Simulation summary

crystal & symmetry & case & functional & result \\
\hline
GaBP2 & P-4m2 & - & PET-MAD-S 1.6 (machine-learned potential) & B$_{0}$ 118 GPa \\
Pt$_{2}$PdNiSi$_{4}$ & Pm & at p = 5 GPa & PBE & cell length a 5.456 Å; lattice parameter b 3.513 Å; lattice parameter c 5.899 Å; mass density 9.806 g cm⁻³; average nearest-neighbor distance 2.378 Å; shortest Pt–neighbor distance in the first coordination shell 2.361 Å \\